Calculated properties

Formula, Symmetry, Case, Method, Result
AlNi8, I4/mmm, -, PBEsol, average DOS within approximately ±0.2 eV of the Fermi level 1.346 states/eV per atom; spin polarization P close to the Fermi level -55.59 %; largest single-site spin moment (m_max) 0.396 μB
carbon disulfide (CS2), P6_3/mmc, at 1.5 gigapascals, r²SCAN+D3(BJ), average DOS within approximately ±0.2 eV of the Fermi level 0.583 states/eV per atom; enthalpy with the Pnma phase taken as zero 1452 meV per atom
V7Ta, I4/mmm, shear strain of +1.5% between the [001] and [100] directions, PBEsol, average DOS within approximately ±0.2 eV of the Fermi level 1.706 states/eV per atom; strain-induced change in total energy 0.295 meV per atom; shear stress σ_s 0.435 GPa
SnCu3, P6_3/mmc, -, SCAN, average DOS within approximately ±0.2 eV of the Fermi level 0.250 states/eV per atom